TaAl (space group P63/mmc), neutral Ta-on-Al antisite, 36-atom cell, Ta-rich by SCAN+rVV10 (remark: doubtful: it includes the strain energy of another functional's geometry) → defect formation enthalpy ΔHf 0.37 eV
VSiC₂ (space group P3m1, No. 156), neutral C vacancy defect (site 4 of 6), 48-atom cell, μi = μi(pure element) by HSE06 (remark: doubtful: it includes the strain energy of another functional's geometry) → defect formation enthalpy ΔHf 2.38 eV
Fe₃B₄ (space group Immm, No. 71), (010) surface, 7.4-Å-thick slab by r²SCAN → magnetic moment per atom 0.67 μ_B/atom
Co₃Cu₂Al₈ (space group Cmmm, No. 65), Fe at the Co position (8-fold site), 1-in-6 replacement by PBEsol → substitution energy E_sub 0.78 eV